The (0001) surface of VAlO3 (space group R-3) (9.1 Å film) was studied in PET-OMat-S (machine-learned potential), where its E_surf equals 1.4 J m-2.
the (100) strontium hydride bromide surface (space group P4/nmm) (slab thickness = 10.5 Å) was studied in PET-OMAD-S (machine-learned potential), where its E_surf equals 0.5 J m-2.
the (001) tetragonal rutile vanadium dioxide surface (slab thickness = 7.0 Å) was studied in PET-OMat-S (machine-learned potential), where its E_surf equals 1.5 J m-2.
The (110) surface of PtNiZn2 (space group Pmmm) (4.3 Å film) was studied in PET-OMat-S (machine-learned potential), where its E_surf equals 1.2 J m-2.
the (100) HZO surface (space group I4̄m2) (slab thickness = 4.0 Å) was studied in MACE-MPA-0 (machine-learned potential), where its E_surf equals 0.8 J m-2.
The (001) surface of ScTaO4 (space group C2/m) (19.5 Å film) was studied in DFT (PBE) (remark: doubtful: it includes the strain energy of another functional's geometry), where its E_surf equals 0.5 J m-2.
Within r2SCAN+rVV10, the (001) CaAg surface (space group Cmcm) (slab thickness = 4.7 Å) (remark: doubtful: it includes the strain energy of another functional's geometry) is found to have an E_surf of 0.8 J m-2.
the (001) MoGeSi surface (space group Cmcm) (slab thickness = 9.3 Å) was studied in SevenNet-0 (machine-learned potential), where its E_surf equals 0.8 J m-2.
the (111) Ag₃Zn surface (space group Pm3̄m) (slab thickness = 9.2 Å) was studied in DFT (PBE) (remark: doubtful: it includes the strain energy of another functional's geometry), where its E_surf equals 0.7 J m-2.
the (010) CdZn₂Se₃ surface (space group Imm2) (slab thickness = 6.2 Å) was studied in DFT (PBE), where its E_surf equals 0.3 J m-2.
The (001) surface of orthorhombic NiGe (space group Pnma) (5.7 Å film) was studied in DFT (PBEsol), where its E_surf equals 1.6 J m-2.
Within DFT (PBEsol), the (100) surface of CaPd2Si2 (space group I4/mmm) (4.2 Å film) is found to have an E_surf of 1.3 J m-2.
the (010) Ge₂N₂O surface (space group Cmc2₁) (slab thickness = 11.7 Å) was studied in PBE+D3(BJ) (remark: doubtful: it includes the strain energy of another functional's geometry), where its E_surf equals 1.6 J m-2.
Within DFT (PBEsol), the (112̄0) TiP-type hafnium phosphide surface (slab thickness = 3.6 Å) is found to have an E_surf of 1.6 J m-2.
the (112̄0) Sn₂Si₃C₄Ge surface (space group P3m1) (slab thickness = 5.2 Å) was studied in PET-OMAD-S (machine-learned potential), where its E_surf equals 1.3 J m-2.
the (101) NaInTe₂ surface (space group I4/mcm) (slab thickness = 5.4 Å) was studied in PET-OMat-S (machine-learned potential), where its E_surf equals 0.1 J m-2.